strontium yttrium selenide (SrY<sub>4</sub>Se<sub>5</sub>) (C2/m, no. 12) by DFT (PBEsol) → formation energy per atom -1.89 eV per atom
Rh4Ni2In2BC (I4/mmm) by LAK (remark: doubtful: it includes the strain energy of another functional's geometry) → formation energy per atom -0.24 eV per atom
iron aluminum silicide (FeAl<sub>3</sub>Si<sub>2</sub>) (Pbcn, no. 60) by r²SCAN+rVV10 → formation energy per atom -0.16 eV per atom
rubidium lithium zinc oxide (RbLiZnO<sub>2</sub>) (I-4m2, no. 119) by DFT-LDA → formation energy per atom -1.86 eV per atom
Ca<sub>3</sub>SnGe<sub>5</sub>P<sub>6</sub> (Cm, no. 8) by hybrid DFT (HSE06) (remark: doubtful: it includes the strain energy of another functional's geometry) → formation energy per atom -0.44 eV per atom
hafnium tungsten iridium oxide (Hf<sub>2</sub>WIrO<sub>8</sub>) (Cmm2, no. 35) by DFT-LDA (remark: doubtful: it includes the strain energy of another functional's geometry) → formation energy per atom -2.80 eV per atom
copper zinc oxide (Cu<sub>2</sub>ZnO<sub>4</sub>) (Fd-3m, no. 227) by DFT-LDA (remark: doubtful: it includes the strain energy of another functional's geometry) → formation energy per atom -1.05 eV per atom
AlGeP (P3m1) by hybrid DFT (HSE06) (remark: doubtful: it includes the strain energy of another functional's geometry) → formation energy per atom -0.42 eV per atom
NbWSSe<sub>3</sub> (Pmn2<sub>1</sub>, no. 31), two-dimensional crystal, layer number N = 1 by DFT-LDA (remark: doubtful: it includes the strain energy of another functional's geometry) → formation energy per atom -0.79 eV per atom
Pb<sub>8</sub>Sn<sub>2</sub>Se<sub>3</sub>S<sub>3</sub>Te<sub>4</sub> (Amm2, no. 38) by DFT (r2SCAN) → formation energy per atom -0.50 eV per atom
tetragonal perovskite KMnF<sub>3</sub> (I4/mcm, no. 140) by DFT (r2SCAN) (remark: not the ground state; doubtful: it includes the strain energy of another functional's geometry) → formation energy per atom -3.02 eV per atom
Ba-Pt-Zn compound BaPtZn<sub>3</sub> (Cmc2<sub>1</sub>, no. 36) by DFT (r2SCAN) → formation energy per atom -0.45 eV per atom
Y-Pd-Au compound YPd<sub>3</sub>Au<sub>4</sub> (I4/mmm, no. 139) by vdW-DF2 (remark: doubtful: it includes the strain energy of another functional's geometry) → formation energy per atom -0.31 eV per atom
potassium nickel chloride (K<sub>2</sub>NiCl<sub>5</sub>) (I4mm, no. 107) by r²SCAN+rVV10 → formation energy per atom -1.58 eV per atom
Bi2TeSeS (C2/m) by rev-vdW-DF2 → formation energy per atom -0.38 eV per atom
lithium iridium bromide (Li<sub>2</sub>IrBr<sub>6</sub>) (P-31m, no. 162) by HSE06+D3(BJ) → formation energy per atom -1.10 eV per atom
Rh-Mg-In-Ga compound Rh<sub>6</sub>Mg<sub>4</sub>InGa (I4/mmm, no. 139) by DFT (r2SCAN) → formation energy per atom -0.56 eV per atom
La2AgSn2 (P4/mbm) by r²SCAN+SOC (remark: doubtful: it includes the strain energy of another functional's geometry) → formation energy per atom -0.69 eV per atom
Co-Pt-Ni compound Co<sub>2</sub>Pt<sub>2</sub>Ni<sub>7</sub> (C2/m, no. 12) by DFT (r2SCAN) → formation energy per atom -0.05 eV per atom
Ta<sub>4</sub>Pt<sub>4</sub>SiGe<sub>3</sub> (Pm, no. 6) by DFT (r2SCAN) → formation energy per atom -0.52 eV per atom
Pd-Au-Al compound Pd<sub>5</sub>AuAl<sub>6</sub> (P2/m, no. 10) by PET-OMAD-S (machine-learned potential) → formation energy per atom -0.80 eV per atom
zirconium cobalt nickel germanide (Zr<sub>2</sub>CoNi<sub>3</sub>Ge<sub>3</sub>) (Amm2, no. 38) by DFT (PBEsol) → formation energy per atom -0.64 eV per atom
strontium gallium telluride (SrGa<sub>2</sub>Te<sub>4</sub>) (Cccm, no. 66) by AM05 (remark: doubtful: it includes the strain energy of another functional's geometry) → formation energy per atom -0.72 eV per atom
K<sub>2</sub>MgH<sub>3</sub>F (Immm, no. 71) by SOGGA (remark: doubtful: it includes the strain energy of another functional's geometry) → formation energy per atom -0.95 eV per atom